## MnGeBO5 [Pnnm]
r2SCAN+U results
volume: 10.3 A^3/atom

## HfFeP [Pnma], (101) surface, no spin
DFT-PBEsol results
surface energy per unit area: 2.42 J/m^2